Calculated properties

Q: What does GFN1-xTB (tight binding) give for Si7C3Ge4 (Imm2) (at 5 GPa)?
A: The density of states within about 0.4 eV of the Fermi level is 0.072 states/eV per atom.

Q: What does SCAN give for Nb₄LiO₅F (P4/mmm)?
A: The density of states within about 0.4 eV of the Fermi level is 0.201 states/eV per atom.